Simulation summary

crystal; symmetry; theory; mean atomic volume [Å3/atom]
vanadium tungsten oxide (VW₆O₁₂); R3̄; r2SCANh; 11.8
vanadium rhodium germanide (VRhGe); F4̄3m; r2SCAN+rVV10; 15.8
samarium molybdenum oxide (SmMoO₃); Pnma; r2SCAN; 12.6
B₃N₂; I4̄3d; HSE06; 8.7
FH₄P; F4̄3m; r2SCAN+rVV10; 9.3
B₄CdN₄; P6̄m2; r2SCAN+rVV10; 10.9
barium iridium oxide (Ba₃Ir₂O₉); R3̄c; r2SCAN; 14.6
sodium magnesium manganese fluoride (Na₂MgMnF₆); Pna2₁; r2SCAN+U; 11.9